First-principles data

## Ta2GaC (0001) on top of SrAs (10-10)
r²SCAN+rVV10 results
shortest distance across: 2.67 Å
interface dipole: 2.36 eV